- Cu-doped CdTe (F-43m, 9.0×10²⁰ cm⁻³, 6.25% of Cd sites substituted), without spin-orbit coupling, r2SCAN+rVV10 cell size and shape kept as before doping, periodically spaced neutral dopants: HSE06 on r2SCAN geometries (remark: not checked against measurements; unreliable, as the coarse k-mesh may polarize the carriers falsely) total magnetic moment per dopant 1 μB, Cu local moment 0.12 μB, magnetic moment on the ligands of Cu 0.36 μB
- 4H-SiC (P63mc) with V on 2.78% of the C sites (1.3×10²¹ cm⁻³), periodic array of neutral dopants, site beside 4 Si (hexagonal), at the undoped r2SCAN lattice, site symmetry m, no spin-orbit coupling: HSE06 on r2SCAN geometries (remark: not checked against measurements; another form is close in energy, and other methods may prefer it) total magnetic moment per dopant 1 μB, V local moment 0.85 μB, magnetic moment on the ligands of V -0.03 μB
- Si:Zn (Fd-3m, [Zn] = 7.7×10²⁰ cm⁻³, 1.56% of Si sites), periodically doped with neutral impurities, r2SCAN cell parameters from before doping, excluding SOC: HSE06 on r2SCAN geometries (remark: not checked against measurements; unreliable, as the coarse k-mesh may polarize the carriers falsely; its carriers are neither clearly free nor bound) total magnetic moment per dopant 2 μB, Zn local moment 0.15 μB, magnetic moment on the ligands of Zn 0.34 μB
- 3C-SiC (F-43m) with In on 6.25% of the C sites (3.0×10²¹ cm⁻³), periodic array of neutral dopants, at the undoped r2SCAN lattice, no spin-orbit coupling: LAK on r2SCAN geometries (remark: not checked against measurements) total magnetic moment per dopant 1 μB, In local moment 0.31 μB, magnetic moment on the ligands of In 0.16 μB
- N-doped 2H-MoSe2 (P63/mmc) with 1% of Se sites substituted (3.2×10²⁰ cm⁻³), ordered uncharged dopants in a bulk layered crystal, r2SCAN+rVV10-optimized lattice of the undoped material, spin-orbit effects ignored: r2SCAN on r2SCAN+rVV10 geometries (remark: not checked against measurements; its carriers are neither clearly free nor bound) total magnetic moment per dopant 0.84 μB, N local moment 0.14 μB, magnetic moment on the ligands of N 0.04 μB
- 3C-SiC (F-43m) with In on 3.7% of the C sites (1.8×10²¹ cm⁻³), periodic array of neutral dopants, at the undoped r2SCAN lattice, no spin-orbit coupling: r2SCAN meta-GGA (remark: not checked against measurements) total magnetic moment per dopant 0.62 μB, In local moment 0.13 μB, magnetic moment on the ligands of In 0.12 μB
- 4H-SiC (P63mc) with Mg on 6.25% of the Si sites (3.0×10²¹ cm⁻³), periodic array of neutral dopants, site beside 4 C (quasi-cubic), at the undoped r2SCAN lattice, site symmetry 3m, no spin-orbit coupling: LAK on r2SCAN geometries (remark: not checked against measurements; another form is close in energy, and other methods may prefer it) total magnetic moment per dopant 2 μB, Mg local moment 0.09 μB, magnetic moment on the ligands of Mg 1.00 μB